- zinc-blende CdTe (space group F-43m), W at the Cd position: DD-RSH-CAM shortest W–Te bond length, q = +2 2.62 angstrom, off-centre displacement of the W atom at charge +2 0.06 angstrom, shortest W–Te bond length, q = +1 2.69 angstrom, off-centre displacement of the W atom at charge +1 0.10 angstrom